First-principles data

crystal; space group; system; method; remark; result
a single P adatom on Ag(111); -; -; transition-state theory on RPBE with r2SCAN+rVV10's prefactor; the same calculation in r2SCAN+rVV10 missed its lab check on barriers; "rate per path of hopping in the easiest direction (25 °C) 6.1e+10 s⁻¹; rate per path of hopping in the easiest direction (100 °C) 1.4e+11 s⁻¹"
RhAl (rhodium aluminide); #221; point defect Zr_Rh, element-rich limits at μi = μi(pure element) or where a vacancy formation energy reaches zero, other compounds neglected; RPBE on r2SCAN geometries; "not checked against measurements; may not be converged with the cell's size"; "solution energy (Rh-rich, Zr from bulk Zr) 2.81 eV; solution energy (Al-rich, Zr from bulk Zr) 1.22 eV"
Co; P63/mmc; in biaxial tension in (10-10), equal strains in the plane, free along its normal; PBEsol; past the first instability in PBEsol; "magnetic moment (per 2-atom cell, at 8% biaxial strain) 3.37 μB; magnetic moment (per 2-atom cell, at 10% biaxial strain) 3.45 μB; magnetic moment (per 2-atom cell, at 11.4% biaxial strain) 3.51 μB; magnetic moment (per 2-atom cell, at 12% biaxial strain) 3.54 μB; magnetic moment (per 2-atom cell, at 13% biaxial strain) 3.6 μB; magnetic moment (per 2-atom cell, at 14% biaxial strain) 3.62 μB"
otherwise bare amorphous HfO₂ slab carrying 7.5 adsorbed HCl per nm²; -; reaction HCl(g) → HCl(surface, split or whole), surface unit cell of 1.20 nm²; r2SCAN+rVV10; "not checked against measurements; a rebuilt layer, which a real surface needn't reach; one patch of a glass that a learned potential made"; mean reaction energy (from 5.0 per nm² up to this coverage) -0.78 eV
(101) surface of α-cristobalite SiO₂ with a single-silanol density of 4.9 nm⁻²; -; "N atom (in C2H6NSb; bonded to 2 C and Sb) of the adsorbed product of the step O-Sb(NMe2)2* + H → O-Sb(NMe2)* + HNMe2 (earlier: Sb(NMe2)3 binds at O-H and loses NMe2 as HNMe2), surface coverage 0.61 nm⁻²"; r2SCAN+rVV10; the product may have lower forms; "bond length N-C 1.45 Å; bond length N-Sb 2.01 Å; height above the adsorbate-free surface's top heavy atom 1.5 Å"
alpha-quartz GeO2; P3121; Al on Ge's site next to Y on Ge's site, in its lowest form at each charge; r²SCAN; not checked against measurements; "relaxation volume (charge 0) 18.0 Å³; slope of the formation energy with tensile biaxial strain in the (001) plane (charge 0) -131 meV/%; slope of the formation energy with tensile strain under uniaxial stress along [100] (charge 0, minimum over orientations) -115 meV/%; slope of the formation energy with tensile strain under uniaxial stress along [100] (charge 0, maximum over orientations) 17 meV/%"
4H-silicon carbide; #186; nearest-neighbor Sc_Si–B_C pair, 4H polytype, charge 0, on the C site with 4 Si at 1.88 to 1.90 Å and the Si site with 4 C at 1.88 to 1.89 Å, atom: B with 3 Si at 1.91 to 1.96 Å and 1 Sc at 2.22 Å, part of the defect; HSE06 ΔSCF on r2SCAN geometries; such values missed their lab check, which had only other elements; core-level B 1s binding-energy shift (relative to B on Si's site at charge -1) -1.08 eV
TiAl₃ (titanium trialuminide); #139; Be dissolved, element-rich limits at μi = μi(pure element) or where a vacancy formation energy reaches zero, other compounds neglected; PBEsol on r2SCAN geometries; "the same calculation in r2SCAN missed its lab check; this route is in doubt"; "equilibrium activation energy of diffusion by Al vacancies, from its most stable site (Ti-rich) 3.05 eV; equilibrium activation energy of diffusion by Al vacancies, from its most stable site (Al-rich) 3.59 eV"
amorphous indium gallium oxide with an atomic In:Ga ratio of 2:1; -; "In atom (neighbours O at 2.04, 2.05, 2.10, 2.16 and 2.35 Å; nearest metal In at 3.07 Å; 2.32 Å from the defect) at interstitial H (charge +1; as a hydroxyl; nearest metals In at 2.3 Å, Ga at 2.4 Å, Ga at 2.7 Å, In at 3.0 Å and In at 3.2 Å)"; HSE06 on r2SCAN geometries; "such values missed their lab check, which had only other elements; a learned potential made the glass"; "quadrupole coupling C_Q of ¹¹⁵In -262 MHz; field-gradient asymmetry η 0.81"
Br-covered Nb(110) at a coverage of 1.1 Br atoms/nm², starting from the clean surface; -; reaction Br(g) → Br(surface), surface unit cell of 0.92 nm²; RPBE//r2SCAN+rVV10; r2SCAN+rVV10 missed its lab check; mean reaction energy (from zero up to this coverage) -3.84 eV
F interstitial near the SiO₂/Si(001) interface (model 2); -; 1.3 Å on the Si side of interface 1, coordinated by 2 Si at charge +1 and by 1 Si at charge -1; HSE06; "one site in one model; shallow levels aren't counted; includes a wider rearrangement of the stack; its rebonding leaves an atom further out short of a bond; the defect moves or rebonds away from this site; its depth differs with its charge"; "stable charge with the Fermi level at the VBM of Si 1 e; stable charge with the Fermi level at the CBM of Si -1 e"
monoclinic ZrO2; P21/c; Fe on Zr's site, charge -1, 5 unpaired electrons, no free-carrier scattering, 1e20 defects/cm³; HSE06 (partly with r2SCAN force constants) + T-matrix and Boltzmann transport; "the same calculation in r2SCAN missed its lab check on dopants that give free carriers; the defect's scattering is probably a little low; leaves out scattering by the defect's spin or reorientation; the host's anharmonic force constants fit less well than usual"; "mean phonon-defect scattering rate (1.5 THz) 3.5 ns⁻¹; mean phonon-defect scattering rate (2 THz) 17 ns⁻¹; mean phonon-defect scattering rate (3 THz) 83 ns⁻¹; mean phonon-defect scattering rate (4 THz) 60 ns⁻¹; mean phonon-defect scattering rate (6 THz) 61 ns⁻¹; mean phonon-defect scattering rate (8 THz) 77 ns⁻¹"
Sc(Me-amd)3 adsorbed on Al/Sc-terminated Al3Sc(111) precovered with 2.0 Me-amd per nm²; -; 2.03 nm² cell, Me-amd: N,N'-dimethylacetamidinate; optB88-vdW//rev-vdW-DF2; "the same calculation in rev-vdW-DF2 missed its lab check on clean surfaces; it binds differently on the clean surface"; change in adsorption energy from the clean surface (positive if weaker) 1.68 eV
InN (0001) face covered with adsorbed hydrogen; -; reaction SiH2(g) + H* → SiH3* (insertion in a surface bond) at a surface In atom, θ(H) = 3/4, in-plane cell area 1.30 nm²; r2SCAN+rVV10; "not checked against measurements; a structure isn't fully relaxed; the path's product lies well above the lowest"; reaction energy (from the separated reactants to the product) -2.17 eV
amorphous InGaZnO_x (In/Ga/Zn molar ratio 2/1/3); -; O atom (of those within 4 Å) whose 1s level changes most at an O vacancy (charge 0); HSE06 ΔSCF on r2SCAN geometries; "not checked against measurements; a learned potential made the glass; some sites may ionize in a larger cell; some sites include a lasting rearrangement of the glass"; "core-level O 1s binding-energy shift (relative to its element's mean in the defect-free film, mean over 27 sites) -0.16 eV; core-level O 1s binding-energy shift (relative to its element's mean in the defect-free film, lowest of 27 sites) -1.15 eV; core-level O 1s binding-energy shift (relative to its element's mean in the defect-free film, highest of 27 sites) 0.60 eV; scatter (1σ) of the core-level O 1s binding-energy shift (over 27 sites) 0.46 eV; core-level O 1s binding-energy shift (relative to its element's mean in the defect-free film, mean over the 3 sites where it's bonded to 2 In and 1 Ga) -0.06 eV; core-level O 1s binding-energy shift (relative to its element's mean in the defect-free film, mean over the 4 sites where it's bonded to 2 In and 2 Zn) -0.37 eV"
wurtzite zinc oxide; #186; nearest-neighbor Sn_Zn–Ag_Zn pair, charge state +2, total spin 1/2, approximate point group C1; DD-PBE0 on HSE06 geometries; -; "net spin on all the Ag atoms 0.42 electrons; net spin on all the O atoms 0.55 electrons; net spin on all the Sn atoms 0.00 electrons; net spin on all the Zn atoms 0.03 electrons"
MgO; Fm-3m; Li on Mg's site next to N on O's site, charge +3, spin 1/2, about Cs symmetry, nucleus: Mg with 6 O at 2.03 to 2.42 Å, 3.23 Å from the atom with the most spin, mean of 2 alike; r2SCAN on HSE06 geometries; -; "quadrupole coupling eQVzz/h of ²⁵Mg 8.10 MHz; net spin on the atom (in its Voronoi cell) 0.001 electrons"
HfZrO₄ (HZO); #7; point defect Rh_Hf, polar orthorhombic phase, Hf and Zr in alternate (001) planes, charge 0, spin 1/2, about C1 symmetry, nucleus: O with 1 Hf at 2.02 Å and 2 Zr at 2.02 to 2.13 Å, 2.81 Å from the atom with the most spin; PBEsol on HSE06 geometries; the sign means little, as η is near 1; quadrupole coupling eQVzz/h of ¹⁷O 0.75 MHz
YAG (YAG); #230; point defect Ni_Y; r²SCAN; this charge state isn't settled; "distance from the Ni atom to its nearest neighbour, O (charge 0) 2.10 Å; displacement of the Ni atom from the lattice site (charge 0) 0.40 Å"
the aqueous cleavage of the Si-C bond of SiF3-CH=CH2 (a cluster model of a low-k film, as made or after a plasma) by F⁻; -; 3 further explicit waters, etchant at 1 mol/L, associative path; ωB97M-V/SMD//B3LYP-D4; this method missed its lab check; "Gibbs energy barrier at 25 °C (largest rise from the reactants or any minimum reached first) 113.0 kJ/mol; log10 of the Eyring rate per bond in s⁻¹ (25 °C, 1 mol/L of etchant) -7.0; log10 of the second-order Eyring rate constant per bond in L mol⁻¹ s⁻¹ (25 °C, dilute limit) -4.3"
beta-Si3N4; P63/m; Ge on Si's site next to P on Si's site, charge 0, spin 1/2, about C1 symmetry, nucleus: Si with 4 N at 1.72 to 1.74 Å, 5.93 Å from the atom with the most spin; DD-PBE0 on HSE06 geometries; "this charge is never the stable one; the isotropic part lacks core polarization"; "isotropic ²⁹Si hyperfine coupling a -25.2 MHz; axial ²⁹Si hyperfine coupling b (A∥ = a + 2b) -1.38 MHz"
F on O's site in amorphous InGaZnO4 of low density (5.24 g/cm³); -; at an O site originally bonded to Ga at 1.87 Å, In at 2.11 Å, In at 2.15 Å; DD-PBE0; "a learned potential made the glass; not checked against measurements; one site in one model; one of its charges may have a lower form; it settled at another place or with other bonds"; transition level below conduction band (+1/-1) -0.29 eV
amorphous form of Ga₂O₃; -; "O atom (of a hydroxyl; neighbours Ga at 1.99 Å (which has 5 O), Ga at 2.04 Å (5 O), Ga at 2.04 Å (5 O); H at 1.011 Å; 1.01 Å from the defect) at interstitial H (charge -1; as a hydroxyl; nearest metals Ga at 2.4 Å, Ga at 2.5 Å, Ga at 2.6 Å, Ga at 2.6 Å and Ga at 2.9 Å)"; LAK ΔSCF on r2SCAN geometries; "a learned potential made the glass; metals trap two of the electrons; includes a lasting rearrangement of the glass; without the cell's charged background, about 0.2 eV higher per unit of positive charge"; core-level O 1s binding-energy shift (relative to its element's mean in the defect-free film) 0.24 eV
amorphous InGaZnO_x (In/Ga/Zn molar ratio 4/1/1); -; "O atom (bonded to 4 In; 3.07 Å from the defect) at an O vacancy with one H 4.0 Å away (charge -1; as H on metal; the missing O was bonded to 4 In; the metals nearest to the vacant site are In at 1.7 Å, In at 1.9 Å, In at 2.0 Å, Zn at 3.7 Å and Ga at 3.8 Å)"; r²SCAN; "not checked against measurements; a learned potential made the glass; metals trap two of the electrons, and in HSE06 such forms are almost never as stable as charge +1; without the cell's charged background, about 0.2 eV higher per unit of positive charge; with the core hole its sign may differ"; "initial-state O 1s binding-energy shift (relative to its element's mean in the defect-free film) 0.07 eV; initial-state O 1s binding-energy shift (relative to the same atom without the defect) 0.12 eV"